Computed values

PtPdNi2 [C2/m] by LAK -> net magnetic moment 0.6 μB per atom
TaVSe5 [I4mm] by PBEsol -> net magnetic moment 0.1 μB per atom